Computed values

A Ga atom (bonded to 4 O at 1.86 to 1.92 Å) in a-GaZnO (Ga:Zn = 1:2) (quenched sample no. 5, free of defects) was studied in LAK on r2SCAN geometries (remark: such values missed their lab check; a learned potential made the glass), where its quadrupole coupling C_Q of ⁷¹Ga equals 22.8 MHz. A nearest-neighbor H(i)–Y(Hf) pair in ordered Hf0.5Zr0.5O2 (Pc, no. 7) (polar orthorhombic phase, Hf and Zr in alternate (001) planes, charge -1, spin 1/2, about C1 symmetry, nucleus: Zr with 7 O at 2.03 to 2.30 Å, 3.55 Å from the atom with the most spin) was studied in PBEsol on HSE06 geometries (remark: hardly checked against measurements for such a metal; this charge is never the stable one; the orbital term is left out, and may be large; the isotropic part lacks core polarization), where its axial ⁹¹Zr hyperfine coupling b (A∥ = a + 2b) equals -0.78 MHz. Ni interstitial in a-Ta2O5 (q = +2, mean over supercells) was studied in r2SCAN meta-GGA (remark: a learned potential made the glass), where its Bader charge of Ni (at the start of migration) equals 1.35 e, its net spin moment (at the start of migration) equals 2 μB, its distance from Ni to its nearest atom (at the start of migration) equals 1.96 Å and its strain energy of the glass (at the start of migration) equals 2.09 eV. Within r2SCAN meta-GGA, Pd on B's site in TaB2 (P6/mmm) (remark: not checked against measurements; the ideal crystal is unstable in this method) is found to have a solution energy (against bulk Pd and bulk B) of 1.93 eV. Zn on Si's site near the interface of pseudomorphic Si0.75Ge0.25 on Si(001) (2.0 Å into the Si0.75Ge0.25 from interface 1, at a site bonded to 4 Si) was studied in TASK (remark: one site in one model; the same calculation in HSE06 missed its lab check), where its transition level above valence band of Si0.75Ge0.25 (-1/-2) equals 0.27 eV. Nb on Hf's site next to Sc on Hf's site in monoclinic HfO2 (P21/c) (in its lowest form at each charge) was studied in DD-r2SCAN (remark: the supercell may bias an open shell's anisotropy; not checked against measurements), where its slope of the formation energy with tensile biaxial strain in the (001) plane (charge +1, Fermi level at the valence band top) equals 74 meV/% and its slope of the formation energy with tensile strain under uniaxial stress along [100] (charge +1, Fermi level at the valence band top) equals 29 meV/%. Within r2SCAN molecular dynamics, the recoil ejection of Al from the surface of bare AlN(10-10) (kick 25° from the outward normal at a random open azimuth to the Al atom, which has 3 Al-N bonds to the surface and lies 0.21 Å below the highest atom, 0.93 nm² cell at 0 K) (remark: not checked against measurements) is found to have an outward kinetic energy left to the Al once it has escaped (estimated after a recoil of 15.51 eV) of 0.36 eV, an outward kinetic energy left to the Al once it has escaped (estimated after a recoil of 16.37 eV) of 1.04 eV and an outward kinetic energy left to the Al once it has escaped (estimated after a recoil of 18.45 eV) of 2.78 eV. an MFM capacitor at V = 0 (film: Pca21 HfO2 (001), both electrodes: TiN (111) with Ti termination) (8 cation planes thick, rock-salt TiN strained to fit the film, abrupt single-domain model, polarization counted from cubic fluorite, with 1/2 O added for each outermost cation at its top interface, polarized away from the top interface) was studied in r2SCAN+rVV10 (remark: not checked against measurements; includes any change in the interface's reconstruction), where its energy change from the stoichiometric interface (relative to O2 at 0 K, uncorrected) equals -5.82 eV per O added. Within r2SCAN+rVV10 with PBEsol's Born charges and ε∞, S-substituted anatase TiO2 (1 S on O sites per 16 formula units) (stress-free, space group P1, the ideal anatase cell's axes a ≤ b, single domain at 0 K and fixed strain) (remark: this method missed its lab check; functionals give different space groups; seems to include a switch that may be irreversible; the cell is polar, so this may be a frozen ferroelectric's response) is found to have a permittivity between fields of ±1 MV/cm (along b) of 90.4, a polarization induced by 1 MV/cm (along b, in the stiffer sense) of 5.94 μC/cm², an energy density stored at 1 MV/cm (along b, in the stiffer sense) of 2.91 J/cm³, a polarization induced by 1 MV/cm (along b, in the softer sense) of 9.89 μC/cm² and an energy density stored at 1 MV/cm (along b, in the softer sense) of 3.04 J/cm³. a bilayer of ZrSSe (S-Zr-Se from the bottom) midway between AbC AcB and AbC BaC stacking (atomic planes listed from the bottom, A/B/C for anions and a/b/c for cations) was studied in DFT-LDA (remark: not checked against measurements), where its energy relative to AbC AcB stacking equals 8.49 meV per unit cell, its interlayer spacing between the facing atomic planes equals 2.979 Å and its electrostatic potential step (vacuum above minus below) equals -124.9 mV. Zn on B's site beside an adatom of H in free-standing monolayer h-BN was studied in rev-vdW-DF2 (remark: depends on the cell's size; not checked against measurements), where its formation energy when neutral (from hcp Zn, H2 gas and α-B) equals 4.96 eV. antipolar Pbca HfO2 co-doped with 3.12% Y on the cation sublattice and 1.56% H on the anion sublattice (stress-free, Hf31YO63H SQS supercell, one configuration) was studied in DFT (PBEsol) (remark: not checked against measurements), where its energy relative to the polar Pca21 phase equals -14.3 meV per formula unit. Within optB88-vdW//rev-vdW-DF2, the reaction SiI2OCH(CH2N(CH3)2)(CH3)* → dmap* + SiI2* on Ni/Si-terminated NiSi(010) (axes b < a < c) (dmap: 1-dimethylamino-2-propoxide) (remark: not checked against measurements; the surface itself rearranges) is found to have a reaction energy (each species adsorbed separately) of -0.59 eV. Co2Si (amorphous) (melt-quenched, FM initial guess, clamped nuclei, spin channels combined in parallel) was studied in LDA + Kubo-Greenwood on PBEsol geometries (remark: the same calculation in PBEsol missed its lab check on glasses; spin mixing could raise it; a learned potential made the glass), where its residual resistivity equals 152 μΩ cm. electron-impact ionization of gaseous WOCl4(py) with loss of a neutral Cl atom, giving the WOCl3(py)⁺ cation and 2 outgoing electrons (py: pyridine) was studied in PBE0-D3(BJ)//ωB97X-D3(BJ) (remark: not checked against measurements), where its thermochemical threshold energy at 0 K equals 9.77 eV. An In atom (bonded to 5 O; 3.80 Å from the defect) at interstitial H (charge -1; as a hydroxyl; nearest metals Ga at 2.4 Å, In at 2.6 Å, In at 2.7 Å, In at 2.7 Å and In at 3.2 Å) in amorphous oxide with a metal composition of In:Ga:Zn = 10:1:1 was studied in r2SCAN meta-GGA (remark: not checked against measurements; a learned potential made the glass; metals trap two of the electrons, and in HSE06 such forms are almost never as stable as charge +1; includes a lasting rearrangement of the glass; without the cell's charged background, about 0.2 eV higher per unit of positive charge; with the core hole its sign may differ), where its initial-state In 1s binding-energy shift (relative to its element's mean in the defect-free film) equals 0.01 eV and its initial-state In 1s binding-energy shift (relative to the same atom without the defect) equals -0.05 eV. An O atom (bonded to 2 In and 1 Zn; to 3 In and 1 Zn without the defect; 2.39 Å from the defect) at an O vacancy (charge +2; the missing O was bonded to 3 In and 1 Zn; nearest metals In at 2.3 Å, In at 2.4 Å, In at 2.7 Å, Zn at 2.8 Å and Zn at 3.2 Å) in amorphous In-Zn oxide (In:Zn = 1:5) was studied in HSE06 on r2SCAN geometries (remark: such values missed their lab check; a learned potential made the glass), where its quadrupole coupling C_Q of ¹⁷O equals 6.85 MHz. Within CCSD(T)//ωB97X-D3(BJ), the gas-phase dissociative electron attachment e⁻ + SiMe3(CH2tBu) → SiMe3⁻ + CH2tBu (remark: not checked against measurements) is found to have a thermochemical threshold energy at 0 K of 2.88 eV. Within collision-limit rate theory on PW6B95-D3(BJ)//ωB97X-D3(BJ), the protonolysis reaction ZrF4(g) + H2O2(g) → Zr(OOH)F3(g) + HF(g) (remark: the same calculation in ωB97M-V missed its lab check on rates; no saddle was found, and the real rate may be far lower) is found to have a log10 of an upper bound on the rate constant in cm³ molecule⁻¹ s⁻¹ (100 °C, high-pressure limit) of -13.4, a log10 of an upper bound on the rate constant in cm³ molecule⁻¹ s⁻¹ (200 °C, high-pressure limit) of -12.5, a log10 of an upper bound on the rate constant in cm³ molecule⁻¹ s⁻¹ (300 °C, high-pressure limit) of -11.9 and a log10 of an upper bound on the rate constant in cm³ molecule⁻¹ s⁻¹ (400 °C, high-pressure limit) of -11.5. Within HSE06 on r2SCAN geometries, an O atom (bonded to 1 Ga and 2 Zn; 2.69 Å from the defect) at an O vacancy (charge +2; the missing O was bonded to 2 Ga and 1 Zn; nearest metals Ga at 1.6 Å, Ga at 2.0 Å, Zn at 2.0 Å, Zn at 3.0 Å and Zn at 3.4 Å) in a-GaZnO (Ga:Zn = 1:1) (remark: such values missed their lab check; a learned potential made the glass; includes a lasting rearrangement of the glass) is found to have a quadrupole coupling C_Q of ¹⁷O of 5.27 MHz. Within HSE06 hybrid DFT, the point defect Au(i) in ordered In0.125Al0.875N (Cm, no. 8) (ordered phase of the alloy) (remark: a lower state may be missing; a further charge may be stable; this method missed its lab check) is found to have a highest stable charge of 1 e and a lowest stable charge of -1 e. Within r2SCAN with a full core hole, an O atom (neighbours Ga at 1.89 Å (which has 5 O), Ga at 1.89 Å (4 O), In at 2.10 Å (5 O)) in a-InGaO (In:Ga = 1:1) (pristine, quenched model 6, 1 eV broadening, energies calibrated against the measured ZnO peak) (remark: not checked against measurements; a learned potential made the glass) is found to have a peak cross-section of the O K-edge absorption (1st of 2 peaks) of 1.08 Mb and a peak cross-section of the O K-edge absorption (2nd of 2 peaks) of 0.90 Mb. Within r2SCAN meta-GGA, AlAs (F-43m, no. 216) ((110)[1-10] shear loading, all other σij = 0) is found to have a volume change (at 1.4% shear strain) of 0.0 %, a volume change (at 3.5% shear strain) of 0.0 %, a volume change (at 7% shear strain) of -0.1 %, a volume change (at 10.5% shear strain) of -0.3 %, a volume change (at 14% shear strain) of -0.6 % and a volume change (at 17.5% shear strain) of -1.0 %. F on O's site next to Si on La's site in hexagonal La2O3 (P-3m1) (charge +1, spin 1/2, on the O site with 6 La at a mean 2.73 Å, about C1 symmetry, nucleus: La with 6 O at 2.33 to 2.83 Å and 1 F at 2.73 Å, with the most spin) was studied in PBEsol on HSE06 geometries (remark: hardly checked against measurements for such a metal; this charge is never the stable one; the cell is far too small for this state; the orbital term is left out, and may be large; the isotropic part lacks core polarization), where its isotropic ¹³⁹La hyperfine coupling a equals 66.6 MHz and its axial ¹³⁹La hyperfine coupling b (A∥ = a + 2b) equals 11.5 MHz.